| Crystal | Symmetry | Case | Functional | Remark | Result |
|---|---|---|---|---|---|
| hydroxylated α-Al$_2$O$_3$(0001) surface with 15.3 bridging OH groups per nm² | - | band of the rock of CH3 bonded to Si (mixed with the antisymmetric Si-C stretch of CH3 bonded to Si; the 3rd highest in wavenumber of 3 such; 2 modes per cell) at the reacting site before the step O-SiMe3* + TiCl4 → O-TiCl3* + SiMe3Cl (earlier: SiMe3(NMe2) binds at O-H and loses NMe2 as HNMe2), 1.4 nm² supercell | rev-vdW-DF2 | not checked against measurements | IR band intensity per simulation cell (electric field along the surface normal) 17 km/mol |
| boron nitride | - | nitrogen recoil atom, hexagonal BN structure, atom with 3 B neighbours, 192 atoms at 0 K, lattice from r2SCAN+rVV10, recoil direction [1 -0.27 -0.73 -0.74] (64° from a bond), passing 0.7 Å from the B atom 4.0 Å along the path | r2SCAN molecular dynamics | - | maximum kinetic energy of any atom other than the PKA at a recoil energy of 11.9 eV 1.1 eV; maximum kinetic energy of any atom other than the PKA at a recoil energy of 14.3 eV 1.3 eV; maximum kinetic energy of any atom other than the PKA at a recoil energy of 17.2 eV 1.7 eV; maximum kinetic energy of any atom other than the PKA at a recoil energy of 20.6 eV 1.8 eV; maximum kinetic energy of any atom other than the PKA at a recoil energy of 24.8 eV 2.3 eV; maximum kinetic energy of any atom other than the PKA at a recoil energy of 27.1 eV 3.0 eV |
| zero-bias MIM junction of FE HfO$_2$(001) (Pca2_1) with Zr(0001) on both sides | - | 8-cation-plane film, Zr (hcp) strained to match, abrupt contacts, single-domain state, P vs. cubic fluorite | TASK on r2SCAN+rVV10 geometries | the same calculation in r2SCAN+rVV10 missed its lab check; the electrode is strained by up to 7.1%; an electrode reconstructed; includes any change in the interface's bonding | Φ$_n$(P away from electrode) − Φ$_n$(P toward electrode) -0.18 eV |
| Sc,Mo-codoped polar orthorhombic ZrO$_2$ (Pca2₁) with 6.25% Sc and 3.12% Mo on the cation sites | - | mechanically free, single SQS configuration Zr$_{29}$Sc$_2$MoO$_{64}$, uniform polarization flip, spacer layers turn polar and polar layers turn into spacers | r2SCAN+rVV10 | not checked against measurements; the band's highest image may be no saddle; another path to the same state is lower | ferroelectric switching barrier 92.2 meV per formula unit |
| Mn at the Rh(111)/bcc Ta(110) coincidence interface | - | solute coverage 1 atom per 0.75 nm², 6:5 coincidence cell, 19.5° rotation, Ta strained -0.4% and -2.4% | r²SCAN | not checked against measurements; an idealized interface, with no sites tried inside the Ta; the host has moments that may be an artifact; the conductor would break within itself first | segregation energy E$_{seg}$^surf for the Ta free surface exposed by fracture, measured from a substitutional bulk Rh site (< 0 if bound) 0.90 eV |
| hafnium zirconate | Pc | Y$_{Zr}$–V$_{O}$ complex, at an O site coordinated by 1 Hf and 2 Zr (mean distance 2.11 Å), magnetic moment 0 μB in charge state -1 and 1 μB in charge state -2, metastable configuration in charge state -1 | r²SCAN | one charge is never the lowest (negative U); the pair isn't bound at some charges | mass-weighted displacement ΔQ between charge states -1 and -2 2.17 amu^½ Å; ΔR$_{max}$ between charge states -1 and -2 0.12 angstrom |
| MoI$_4$_ad on the Si termination of tetragonal MoSi$_2$(112) already bearing I adatoms at an areal density of 5.6 nm⁻² | - | 1.24 nm² surface supercell | r2SCAN+rVV10//rev-vdW-DF2 | the same calculation in rev-vdW-DF2 missed its lab check on clean surfaces; the surface itself rearranges; an adsorbed state may be short-lived; the search may have missed a lower arrangement of the layer | adsorption energy E$_{ads}$ (negative = bound) -0.59 eV |
| c-elemental silicon | - | Sn$_{Si}$–Zn$_{Si}$ complex, ground-state configuration in each charge state | r²SCAN | - | lowest of the three principal elastic dipole components, charge -2, Fermi level pinned to the VBM (positive = lattice dilation) 6.9 eV; intermediate principal value of the elastic dipole tensor (positive = expansive) for charge state -2, Fermi level at the VBM 7.8 eV; highest principal component of the elastic dipole tensor, P$_{max}$ (charge state -2, Fermi level at the valence band maximum, positive for expansion of the host) 7.8 eV |
| substitutional S at a site 4.5 Å below the Ti(0001) surface | - | - | BEEF-vdW on rescaled rev-vdW-DF2 geometries | the same calculation in rev-vdW-DF2 missed its lab check on pure metals; magnetic, but relaxed without spin | E$_{sub}$ (S from H$_2$S(g) − H$_2$(g), Ti to Ti(s)) -1.06 eV |
| the reactant complex of the gas-phase silylation Cu(dmap)2 + SiH2Cl2 → Cu(SiHCl2)(dmap) + Hdmap | - | doublet; Hdmap: 1-dimethylamino-2-propanol, dmap: 1-dimethylamino-2-propoxide | ωB97M-V//ωB97X-D3(BJ) | not checked against measurements | enthalpy relative to the separated reactants at 298 K -59.9 kJ/mol |
| a bilayer of PtSSe (S-Pt-Se from the bottom) in AbC BcA stacking | - | sites lettered from the bottom, anions in capitals | LDA | not checked against measurements | calculated band gap E$_g$ 0.74 eV |
| hydroxylated monoclinic HfO$_2$($\bar{1}$11) slab carrying 2.3 bridging and 2.3 terminal OH groups per square nanometer | - | band of the O-H stretch of OH bonded to Hf (one mode per cell) at the reacting site before the step OH* + MeSO3H → O3SMe* + H2O, 1.3 nm² supercell | PBEsol | not checked against measurements; rough, from few k-points | infrared band strength per cell, summed over the two in-plane axes 9.7 km/mol |
| reaction Si2Cl6* → 2 SiCl3* on Si/Ti-terminated C54-TiSi2(131) (axes a < b < c) | - | - | harmonic transition-state theory on optB88-vdW//rev-vdW-DF2 | the same calculation in rev-vdW-DF2 missed its lab check on barriers; the path may rise further; only an estimate, as no saddle converged | log10(k$_f$/s⁻¹) at 200 °C 8.2; log10(k$_f$/s⁻¹) at 300 °C 9.0; log10(k$_f$/s⁻¹) at 400 °C 9.6; log₁₀(k_−1/s⁻¹), reverse step, per site with θ = 1 for each reacting adsorbate, T = 300 °C -16.4; common logarithm of the reaction probability per molecule striking the surface from the gas at 300 °C 0.0 |
| the aqueous equilibrium [Au(C2H5NO2)(OH)(H2O)2]²⁺ + C2H4NO2⁻ ⇌ [Au(C2H4NO2)2]⁺ + 3 H2O | - | ligand, in any protonation state: glycinate | ωB97M-V/C-PCM//B3LYP-D4 with no outer waters | the same calculation in ωB97M-V/SMD missed its lab check | log₁₀ K$_{bind}$ (25 °C) 44.6 |
| gaseous Mo(acac)3 | - | name: tris(acetylacetonato)molybdenum | binary-encounter-Bethe (BEB) theory on Hartree-Fock orbitals with an ωB97M-V threshold | not checked against measurements | electron-impact ionization rate constant (Maxwellian EEDF, T$_e$ = 2 eV) 1.8e-15 m³/s; electron-impact ionization rate constant (Maxwellian EEDF, T$_e$ = 3 eV) 1.1e-14 m³/s; electron-impact ionization rate constant (Maxwellian EEDF, T$_e$ = 5 eV) 5.9e-14 m³/s; electron-impact ionization rate constant (Maxwellian EEDF, T$_e$ = 10 eV) 3e-13 m³/s |
| the reaction SiH2I2* → SiHI2* + H* on Si-terminated Mo3Si(110) precovered with 3.7 PF3 per nm² | - | 1.35 nm² cell | RPBE//rev-vdW-DF2 | the layer rearranges into a higher form than its reference, and a lower one may exist; the saddle is mainly another motion than the bond's breaking; the top lies below the separated reactants or products | apparent activation energy relative to the gas-phase reactant 1.04 eV; ΔΔE_TS (covered − clean, each vs. gas phase) 1.85 eV |
| amorphous In-Ga-O with In:Ga = 2:1 | - | O atom (neighbours Ga at 1.95 Å (which has 5 O), In at 2.13 Å (6 O), In at 2.16 Å (6 O), In at 2.22 Å (6 O)), defect-free, melt-quenched sample 7 | r2SCAN ΔSCF | not checked against measurements; a learned potential made the glass | core-electron binding energy shift ΔCEBE of O 1s from the O mean in the defect-free film 0.19 eV |
| a-SiOₓ (x = 1.75, Si$_{40}$O$_{70}$ model) | - | reaction Si-O + HBr → Si-Br + H-O of one molecule with one Si-O bond, for a representative 1.63 Å Si–O bond, attacked Si coordinated by 3 O and 1 Si, leaving O by 2 Si, Si–O–Si angle 147° | r2SCAN on r2SCAN+rVV10 geometries | barely checked against measurements; the glass is a bond-switching model; probably about 0.2 eV too low, to judge by coupled cluster on molecules; the attacked bond doesn't fully break; a higher saddle may lie on the way | transition-state energy relative to the gas-phase molecule and pristine glass 1.89 eV; activation energy relative to the molecule's lowest-energy state next to the bond 0.74 eV |
| rhodium aluminide | Pm$\bar{3}$m | fully relaxed (110)[1$\bar{1}$1] shear deformation | r²SCAN | - | minimum Rh–Rh distance at maximum stress among atoms that are neighbors in the unstrained crystal 2.77 angstrom; longest Rh–Rh bond length at peak stress (bonds as defined in the unstrained crystal) 3.48 angstrom; minimum Al–Al distance at maximum stress among atoms that are neighbors in the unstrained crystal 2.77 angstrom; longest Al–Al bond length at peak stress (bonds as defined in the unstrained crystal) 3.48 angstrom; minimum Rh–Al distance at maximum stress among atoms that are neighbors in the unstrained crystal 2.54 angstrom; maximum Rh–Al bond length at peak stress (bonds as defined in the unstrained crystal) 2.84 angstrom |
| amorphous In-Ga-O with In:Ga = 1:2 | - | O atom (bonded to 3 Ga; 2.84 Å from the defect) at an O vacancy holding two H (charge 0; as two H on metals; the missing O was bonded to 3 Ga; nearest metals Ga at 1.9 Å, Ga at 2.3 Å, Ga at 2.4 Å, Ga at 2.9 Å and Ga at 3.0 Å) | LAK on r2SCAN geometries | such values missed their lab check; a learned potential made the glass | nuclear quadrupole coupling constant C_Q of ¹⁷O 6.05 MHz |
| wurtzite AlN(0001) capacitor with short-circuited Pt(111) electrodes | - | 8 cation planes thick, fcc Pt strained to fit the film, abrupt single-domain model, with 2/3 N added for each outermost cation at its top interface, polarized away from the top interface | RPBE on r2SCAN+rVV10 geometries | not checked against measurements; an electrode reconstructed; an electrode reconstructed in the reference capacitor | Δ(E$_{CBM}$ − E$_F$) at the top interface relative to the stoichiometric termination 0.33 eV |
| amorphous In-Ga-O with In:Ga = 1:1 | - | In atom (bonded to 5 O; to 6 O without the defect; 2.59 Å from the defect) at an O vacancy (charge 0; the missing O was bonded to 3 In and 1 Ga; nearest metals Ga at 1.6 Å, In at 2.1 Å, In at 2.6 Å, In at 2.6 Å and Ga at 3.6 Å) | r²SCAN | such values missed their lab check, which had only other elements; a learned potential made the glass | ¹¹⁵In NQCC (C_Q) 200 MHz; η$_Q$ 0.85 |
| O_N substitutional defect near the Al$_2$O$_3$/GaN(0001) interface | - | N-face GaN(000$\bar{1}$)/Al$_2$O$_3$, interface no. 2, 6.2 Å on the GaN side | HSE06 | one site in one model; shallow levels aren't counted | lowest-energy charge state over the entire GaN bandgap 1 e |
| gaseous C4H2 | - | name: butadiyne | G0W0@ωB97X-D3(BJ)//ωB97X-D3(BJ) | not checked against measurements | binding energy of occupied level 5, counted from the highest, with levels of like energy grouped 20.6 eV; binding energy of occupied level 6, counted from the highest, with levels of like energy grouped 24.2 eV; binding energy of occupied level 7, counted from the highest, with levels of like energy grouped 25.6 eV |